## AgAl (space group Pm), +3% biaxial strain in the (001) plane
PBEsol results
density of states within about 0.2 eV of the Fermi energy: 0.301 states/eV per atom
avg. in-plane stress (+ = tension): 3.960 GPa

## FeCoPtNi intermetallic (space group P2/m)
PBEsol results
density of states within about 0.2 eV of the Fermi energy: 0.876 states/eV per atom
mean carrier speed at the Fermi energy: 3.182 10⁵ m/s
spin polarization near the Fermi level: -55.71 %
maximum site-projected spin moment: 2.837 μB

## MnFeO3 (space group R3c)
r2SCAN results
remark: doubtful
density of states within about 0.2 eV of the Fermi energy: 0.579 states/eV per atom
spin polarization near the Fermi level: -34.64 %

## rocksalt titanium(III) nitride (space group Fm-3m), uniaxially strained by +1% along [111]
r2SCAN results
density of states within about 0.2 eV of the Fermi energy: 0.416 states/eV per atom
mean carrier speed at the Fermi energy: 7.174 10⁵ m/s

## palladium nickel germanide PdNi3Ge4 (space group Pm), under 6 GPa pressure
PBE results
density of states within about 0.2 eV of the Fermi energy: 0.321 states/eV per atom

## zirconium hafnium niobium nitride ZrHf2NbN4 (space group Cmmm), +2.4% [010] uniaxial strain, lateral dimensions fixed
PBEsol results
density of states within about 0.2 eV of the Fermi energy: 0.370 states/eV per atom
strain energy Es: 11.35 meV per atom
tension-positive uniaxial stress: 13.41 GPa

## lead mercury zinc telluride PbHgZn2Te4 (space group Cm), at the lattice parameters of CdHgZn2Te4
PBE results
remark: doubtful
density of states within about 0.2 eV of the Fermi energy: 0.056 states/eV per atom

## AgCu2Sn (space group Amm2), +2% biaxial strain in the (100) plane
r2SCAN results
density of states within about 0.2 eV of the Fermi energy: 0.245 states/eV per atom

## Cr2Fe2C (space group P4/mmm)
WC results
remark: doubtful
density of states within about 0.2 eV of the Fermi energy: 0.868 states/eV per atom

## hafnium zirconium carbide Hf3Zr2C5 (space group R-3m), +5.4% shear deformation between [0001] and [1-100]
PW91 results
density of states within about 0.2 eV of the Fermi energy: 0.139 states/eV per atom

## Au2GaSn2Sb (space group P-4m2)
PBE results
remark: doubtful
density of states within about 0.2 eV of the Fermi energy: 0.490 states/eV per atom

## titanium rhenium sulfide TiReS4 (space group P-6m2), at the lattice parameters of TiReSe4
LDA results
density of states within about 0.2 eV of the Fermi energy: 0.565 states/eV per atom
maximum site-projected spin moment: 0.000 μB

## NiCu intermetallic (space group P4/nmm)
PBE results
density of states within about 0.2 eV of the Fermi energy: 1.064 states/eV per atom
mean carrier speed at the Fermi energy: 2.677 10⁵ m/s
spin polarization near the Fermi level: -57.74 %
maximum site-projected spin moment: 0.406 μB

## Ru3Ni intermetallic (space group Immm)
vdW-DF-cx results
density of states within about 0.2 eV of the Fermi energy: 1.151 states/eV per atom
mean carrier speed at the Fermi energy: 3.386 10⁵ m/s

## V4Zn5 intermetallic (space group I4/mmm)
PBEsol results
density of states within about 0.2 eV of the Fermi energy: 0.678 states/eV per atom

## TaC (space group P63/mmc)
PBE results
density of states within about 0.2 eV of the Fermi energy: 0.430 states/eV per atom
mean carrier speed at the Fermi energy: 6.234 10⁵ m/s